crystal & symmetry & case & method & remark & result \\
\hline
TaN & P-6m2, hexagonal & decohesion at a (10-10) layer of vanadium atoms substituting for tantalum, WC-type structure, 2.95 V per nm² or 1 per 4 primitive cells of the plane, neutral cell, cut between atomic planes 1.70 Å apart, with N outermost on one side and Ta on the other & r²SCAN & r2SCAN probably overstates the clean faces' magnetism & rigid decohesion energy at an opening of 2.2 Å 6.126 J/m^2; rigid separation energy in the large-separation limit 6.519 J/m^2 \\
TiC & Fm-3m, cubic & cleavage along the (211) plane, a cut that shares one atomic plane's atoms between the two sides, with C outermost on one side and Ti on the other & r²SCAN & r2SCAN probably overstates the clean faces' magnetism; this cut was chosen for its relaxed work, and a flat one may break fewer bonds & rigid decohesion energy at an opening of 1.05 Å 5.392 J/m^2; rigid decohesion energy at an opening of 1.4 Å 7.114 J/m^2; rigid decohesion energy at an opening of 1.9 Å 8.715 J/m^2; rigid decohesion energy at an opening of 2.6 Å 9.662 J/m^2; rigid decohesion energy at an opening of 3.6 Å 10.032 J/m^2; rigid separation energy in the large-separation limit 10.277 J/m^2 \\
Cu & Fm-3m, cubic & decohesion at a (100) layer of phosphorus atoms substituting for copper, 3.92 P per nm² or 1 per 4 primitive cells of the plane, neutral cell, cut between atomic planes 1.79 Å apart & r²SCAN & - & rigid decohesion energy at an opening of 2.2 Å 2.697 J/m^2; rigid separation energy in the large-separation limit 2.991 J/m^2 \\
Pb & Fm-3m, cubic & cleavage along the (111) plane, cut between atomic planes 2.88 Å apart & r²SCAN & - & rigid decohesion energy at an opening of 1.05 Å 0.333 J/m^2; rigid decohesion energy at an opening of 1.4 Å 0.435 J/m^2; rigid decohesion energy at an opening of 1.9 Å 0.532 J/m^2; rigid decohesion energy at an opening of 2.6 Å 0.605 J/m^2; rigid decohesion energy at an opening of 3.6 Å 0.648 J/m^2; rigid separation energy in the large-separation limit 0.662 J/m^2 \\
NiAl & Pm-3m, cubic & decohesion at a (110) layer of aluminum atoms substituting for nickel, 2.16 Al per nm² or 1 per 4 primitive cells of the plane, neutral cell, cut between atomic planes 2.02 Å apart, with Ni and Al outermost on both sides & r²SCAN & - & rigid decohesion energy at an opening of 2.2 Å 3.223 J/m^2; rigid separation energy in the large-separation limit 3.438 J/m^2 \\
Ir & Fm-3m, cubic & decohesion at a (111) layer of arsenic atoms substituting for iridium, 3.91 As per nm² or 1 per 4 primitive cells of the plane, neutral cell, cut between atomic planes 2.22 Å apart & r²SCAN & - & rigid decohesion energy at an opening of 0.25 Å 0.446 J/m^2; rigid decohesion energy at an opening of 0.45 Å 1.091 J/m^2; rigid decohesion energy at an opening of 0.65 Å 1.740 J/m^2; rigid decohesion energy at an opening of 0.9 Å 2.431 J/m^2; rigid decohesion energy at an opening of 1.4 Å 3.340 J/m^2; rigid decohesion energy at an opening of 2.2 Å 3.934 J/m^2 \\
Mo & Im-3m & cleavage through a sheet of Sn on Mo sites in the (100) plane, 2.52 Sn per nm² or 1 per 4 primitive cells of the plane, neutral cell, cut between atomic planes 1.58 Å apart & r²SCAN & r2SCAN probably overstates the clean faces' magnetism & rigid separation energy in the large-separation limit 6.444 J/m^2 \\
TiN & Fm-3m, cubic & decohesion at a (100) layer of scandium atoms substituting for titanium, 2.79 Sc per nm² or 1 per 4 primitive cells of the plane, neutral cell, cut between atomic planes 2.12 Å apart, with Ti and N outermost on both sides & r²SCAN & - & rigid decohesion energy at an opening of 2.2 Å 3.177 J/m^2; rigid separation energy in the large-separation limit 3.459 J/m^2 \\
TaSi2 & P6222 & cleavage on the (0001) plane, C40 structure, cut between atomic planes 2.19 Å apart, with Ta and Si outermost on both sides & r²SCAN & - & rigid decohesion energy at an opening of 0.15 Å 0.183 J/m^2; rigid decohesion energy at an opening of 0.3 Å 0.615 J/m^2; rigid decohesion energy at an opening of 0.45 Å 1.169 J/m^2; rigid decohesion energy at an opening of 0.54 Å 1.522 J/m^2; rigid decohesion energy at an opening of 0.6 Å 1.758 J/m^2; rigid decohesion energy at an opening of 0.8 Å 2.518 J/m^2 \\
BP & F-43m, cubic & cleavage along the (110) plane, cut between atomic planes 1.60 Å apart, with B and P outermost on both sides & r²SCAN & - & rigid decohesion energy at an opening of 0.15 Å 0.197 J/m^2; rigid decohesion energy at an opening of 0.3 Å 0.673 J/m^2; rigid decohesion energy at an opening of 0.45 Å 1.294 J/m^2; rigid decohesion energy at an opening of 0.6 Å 1.972 J/m^2; rigid decohesion energy at an opening of 0.8 Å 2.868 J/m^2; rigid decohesion energy at an opening of 1.05 Å 3.858 J/m^2 \\
SiO2 & P3121, trigonal & cleavage along the (11-20) plane, α-quartz structure, a corrugated cut whose sides interlock by 1.05 Å, with O outermost on both sides & r²SCAN & - & rigid decohesion energy at an opening of 0.15 Å 0.255 J/m^2; rigid decohesion energy at an opening of 0.3 Å 0.854 J/m^2; rigid decohesion energy at an opening of 0.45 Å 1.618 J/m^2; rigid decohesion energy at an opening of 0.56 Å 2.219 J/m^2; rigid decohesion energy at an opening of 0.6 Å 2.439 J/m^2; rigid decohesion energy at an opening of 0.8 Å 3.506 J/m^2 \\
AlP & F-43m, cubic & cleavage along the (111) plane, cut between atomic planes 2.37 Å apart, with Al outermost on one side and P on the other & r²SCAN & may depend on the slab's thickness & rigid separation energy in the large-separation limit 3.715 J/m^2 \\
Rh & Fm-3m & cleavage through a sheet of V on Rh sites in the (111) plane, 4.0 V per nm² or 1 per 4 primitive cells of the plane, neutral cell, cut between atomic planes 2.19 Å apart & r²SCAN & r2SCAN probably overstates the clean faces' magnetism & rigid separation energy in the large-separation limit 4.917 J/m^2 \\